optB88-vdW//rev-vdW-DF2 run on reaction CF3C(O)2CHC(CF3)O* → hfac* + O* on Ir(111), hfac: hexafluoroacetylacetonate (remark: the same calculation in rev-vdW-DF2 missed its lab check) finished: activation barrier relative to the adsorbed reactant = 0.72 eV
transition-state theory on rev-vdW-DF2//r2SCAN+rVV10 run on amorphous HfO2 with 6.7 OH per nm², reaction HfCl4 → HfCl3* + Cl* at a full inhibitor layer of HCOOH (bound by HCOOH + OH* → CHO2* + H2O; 6.7 per nm²), less one molecule per cell,, 1.19 nm² cell, gas at 10 Pa (remark: not checked against measurements; from a constrained structure, not a true saddle; one patch of a glass that a learned potential made; with estimated vibrations) finished: Arrhenius activation energy at 250 °C, relative to the adsorbed state = 1.22 eV, log10(k/s⁻¹) from the adsorbed state at 250 °C = 1.0, log₁₀ of the forward reaction rate per surface site (s⁻¹) at 250 °C, back reaction ignored = -2.9
transition-state theory on HSE06-D3(BJ)//r2SCAN+rVV10 run on Si0.5Ge0.5(100)-(2×1), with one H on each dimer atom, reaction Ge-H* + SiH3Me → Ge-SiH2Me* + H2 (SiH3Me = methylsilane), 1.22 nm² cell, gas at 10 Pa (remark: r2SCAN+rVV10 missed its lab check on sticking probabilities; one random arrangement of the alloy) finished: log10(k/s⁻¹) from the adsorbed state at 250 °C = -6.3
DD-RSH-CAM run on alpha-quartz SiO2, F_i defect (remark: a lower state may be missing; the guest may have taken a host atom's site; the host's gap may be too wide; this method missed its lab check) finished: (0/+1) charge transition level above the VBM = 2.98 eV, donor ionization energy (0/+1) = 7.94 eV
r2SCAN+rVV10 run on a parallel bilayer of SnS2 with its upper layer shifted 5/6 of the cell's long diagonal from AbC CaB stacking, sites lettered from the bottom, anions in capitals, AbC AbC is at 1/3 (remark: not checked against measurements) finished: relative stacking energy (AbC AbC taken as zero) = 49.03 meV per unit cell, vertical distance between the nearest atomic planes of adjacent layers = 3.494 Å
DD-r2SCAN run on beta-Si3N4 (P63/m), vanadium (V, which isn't a vacancy) on Si's site, in its lowest form at each charge (remark: not checked against measurements) finished: (0/+1) charge transition level above the VBM = 1.49 eV, pressure dependence of the (+1/0) level above EV, d(ET − EV)/dP = 13 meV/GPa, pressure derivative of the (+1/0) level depth below the conduction-band minimum = 1 meV/GPa
CCSD(T)//PBE0-D3(BJ) run on gas-phase reaction B(NEt2)3 + NH3 → B(NH2)(NEt2)2 + HNEt2 (remark: not checked against measurements) finished: enthalpy change of the reaction at 298 K = 0.3 kJ/mol
LC-ωPBE-D3(BJ)/SMD//B3LYP-D4 run on the aqueous reaction Si(CH3)3(NHSi(OH)3) + HF → Si(CH3)3(NH2) + SiF(OH)3, undissociated molecules at 1 mol/L in pure water, no explicit solvent (remark: checked against only a few measurements; the continuum hydrates HF too weakly) finished: reaction free energy at 25 °C = -62.8 kJ/mol
RPBE on rescaled r2SCAN geometries run on Al (Fm-3m), freestanding 1.15 nm thick membrane with (111) surface orientation, made, 5 ML, T = 300 K, I ∥ [1-21] (remark: not checked against measurements) finished: ballistic electrical conductance per unit transverse length = 20.8 G₀/nm, Sharvin conductance per unit area = 1.38 ×10¹⁵ S/m², ratio of ballistic conductance per cross-sectional area to that of the bulk = 0.929, relative conductivity σ/σ_bulk (constant-τ approximation, same τ for both) = 0.777
r2SCAN+rVV10//rev-vdW-DF2 run on reaction 48/13 Al3Ta(s) + Ta((CH3)3CN)(N(CH3)2)3(g) → 23/13 Al4C3(s) + 4 AlN(s) + 61/13 TaC(s) + 27/2 H2(g) (remark: this method missed its lab check, putting depositions too far uphill) finished: ZPE-uncorrected reaction energy (electronic energies only) = -10.82 eV, Gibbs reaction energy at 200 °C, all gases at 1 bar each = -20.27 eV, Gibbs reaction energy at 300 °C, all gases at 1 bar each = -21.60 eV, Gibbs reaction energy at 400 °C, all gases at 1 bar each = -22.96 eV
r2SCAN+rVV10//rev-vdW-DF2 run on reaction Co(Me-amd)2* + H* → Co(Me-amd)* + HMe-amd* on Si-terminated CoSi2(111), HMe-amd: N,N'-dimethylacetamidine, Me-amd: N,N'-dimethylacetamidinate (remark: this method puts whole depositions too far uphill) finished: reaction energy with each species adsorbed separately = -0.61 eV
DFT (r2SCAN) run on amorphous InZnO_x (In/Zn = 1/1), Zn atom (bonded to 3 O; to 4 O without the defect; 2.52 Å from the defect) at interstitial H (charge -1; as a hydroxyl; nearest metals Zn at 2.5 Å, Zn at 2.5 Å, Zn at 2.6 Å, In at 2.6 Å and In at 2.6 Å) (remark: such values missed their lab check; a learned potential made the glass; metals trap two of the electrons, and in HSE06 such forms are almost never as stable as charge +1) finished: ⁶⁷Zn quadrupole coupling constant (C_Q) = 46.3 MHz, electric-field-gradient (EFG) asymmetry η = 0.62
B3LYP-D4/C-PCM run on aqueous cleavage of the Si-O bond of Si(OSiH3)2(SiH3)-OSiH3 (a cluster model of silicon's native oxide) by water, associative mechanism, in pure water, 3 extra water molecules treated explicitly (remark: this method missed its lab check) finished: free energy rise between the two structures that determine the ωB97M-V barrier (25 °C) = 104.1 kJ/mol
transition-state theory on r2SCAN+rVV10 run on amorphous SiOC (9 at.% C, no H, modeled as Si42C10O64), reaction Si-C + H2O → Si-OH + H-C of one molecule with one Si-C bond, one representative site: d(Si–C) = 1.87 Å, attacked Si neighbors 2 O + 2 C, leaving C neighbors 4 Si, ∠Si–C–Si = 101°, 105°, 127° from this bond (remark: not checked against measurements; the glass is a bond-switching model; no tunnelling or back reaction) finished: log10 of the attempt frequency in s⁻¹ at 900 °C, including the zero-point energy factor = 12.9
HSE06 + transition-state theory with r2SCAN prefactors run on a-In-Ga-Zn-O (In:Ga:Zn = 4:2:3) containing an H_i defect, mean value over samples (remark: a learned potential made the glass; the activation energy is too high, to judge by measurements) finished: common logarithm of the defect's diffusion coefficient in cm² s⁻¹, charge state +1, 100 °C = -20.1, common logarithm of the defect's diffusion coefficient in cm² s⁻¹, charge state +1, 200 °C = -16.0, common logarithm of the defect's diffusion coefficient in cm² s⁻¹, charge state +1, 300 °C = -13.3, common logarithm of the defect's diffusion coefficient in cm² s⁻¹, charge state +1, 400 °C = -11.4
scalar-relativistic Hartree-Fock run on an isolated pair of neutral F and Ge atoms, lowest electronic state found, relative to the separate atoms (remark: not checked against measurements) finished: pair interaction energy at an interatomic distance of 1 Å = 38.51 eV, pair interaction energy at an interatomic distance of 1.1 Å = 19.92 eV, pair interaction energy at an interatomic distance of 1.2 Å = 9.117 eV, pair interaction energy at an interatomic distance of 1.3 Å = 2.953 eV, pair interaction energy at an interatomic distance of 1.4 Å = -0.462 eV, pair interaction energy at an interatomic distance of 1.5 Å = -2.255 eV